{"formula": "monoclinic hafnium(IV) oxide", "sg": "P21/c", "case": "Fe in an interstitial position, charge +2, spin 2, about Ci symmetry, nucleus: Hf with 7 O at 2.03 to 2.24 Å, 3.79 Å from the atom with the most spin, mean of 2 alike", "xc": "DD-PBE0 on HSE06 geometries", "remark": "hardly checked against measurements for such a metal; the isotropic part lacks core polarization", "isotropic hyperfine coupling constant of ¹⁷⁷Hf [MHz]": 1.66, "axial part (A∥ − A_iso)/2 of the ¹⁷⁷Hf hyperfine tensor [MHz]": 0.22}